{"formula": "CsRb₂I₂(0001)", "sg": "P3̄m1, #164", "xc": "r2SCAN+rVV10", "E_vac − EF [eV]": 2.66}
{"formula": "W5Si3-type Cr₅Si₃(321)", "xc": "r2SCAN meta-GGA", "E_vac − EF [eV]": 4.53}
{"formula": "Co₂Be(210)", "sg": "Pnma, #62", "xc": "r2SCAN meta-GGA", "E_vac − EF [eV]": 5.02}
{"formula": "Hg2SiSF6", "sg": "Fd-3m", "case": "(100) surface", "xc": "r2SCAN meta-GGA", "E_vac − EF [eV]": 7.43}